Calculated properties

With r2SCAN, we obtain for ThFeCo4 (P-6m2) a formation energy of -0.05 eV per atom.
Calculations on tetragonal Cu3AsO4 (I-42m) with r2SCAN yield a formation energy of -0.72 eV per atom.
With r2SCAN, we obtain for orthorhombic HfScGe4 (Amm2) a formation energy of -0.54 eV per atom.
Calculations on monoclinic CuZn2B3C16N16 (Cm) (NSP calculation) with r2SCAN+rVV10 yield a formation energy of 0.33 eV per atom.
With r2SCAN, we obtain for G-phase Ni16Ta6Ge7 a formation energy of -0.37 eV per atom.
With r2SCAN, we obtain for monoclinic Ta2Zr4C5 (C2/m) a formation energy of -0.92 eV per atom.
With r2SCAN, we obtain for La5Ni6In11 (Cmmm) a formation energy of -0.52 eV per atom.
Calculations on Nb5S4 (I4/m) with r2SCAN+rVV10 yield a formation energy of -1.04 eV per atom.
Calculations on monoclinic AsS2 (C2/m) with r2SCAN yield a formation energy of -0.07 eV per atom.
With r2SCAN, we obtain for triclinic WAlGa14O24 (P1) a formation energy of -2.09 eV per atom.
With r2SCAN+rVV10, we obtain for orthorhombic Zn2BaO3 (Cmc2_1) a formation energy of -2.09 eV per atom.
Calculations on trigonal Ta4Sr2Ba3O15 (P-3m1) with r2SCAN yield a formation energy of -3.30 eV per atom.
With PBEsol, we obtain for A-site-ordered perovskite Ru4Cu3LaO12 a formation energy of -1.24 eV per atom.
With r2SCAN+rVV10, we obtain for tetragonal Sc9As5O5 (P4/n) a formation energy of -2.53 eV per atom.
With HSEsol, we obtain for orthorhombic InCaI3 (Cmcm) a formation energy of -1.26 eV per atom.
With r2SCAN+U, we obtain for SrBiFeTiO6 (P21) a formation energy of -2.46 eV per atom.
Calculations on monoclinic Ru32Mg31SrP32 (Cm) with r2SCAN yield a formation energy of -0.68 eV per atom.
With r2SCAN+rVV10, we obtain for orthorhombic PtBa2O3 (Immm) a formation energy of -2.25 eV per atom.
With r2SCAN, we obtain for hexagonal IrMn3Ta2 (P6_3/mmc) a formation energy of -0.29 eV per atom.
Calculations on cubic Mn7LaO12 (Im-3) with r2SCAN yield a formation energy of -2.32 eV per atom.
With r2SCAN, we obtain for monoclinic Cr7Mg16N24S (Pm) a formation energy of -0.82 eV per atom.
Calculations on monoclinic AgSrO2 (C2/m) with r2SCAN yield a formation energy of -1.66 eV per atom.
Calculations on orthorhombic Ga3Ir2La (Cmcm) with r2SCAN yield a formation energy of -0.75 eV per atom.
With r2SCAN, we obtain for NaNbS6 (Cc) a formation energy of -0.78 eV per atom.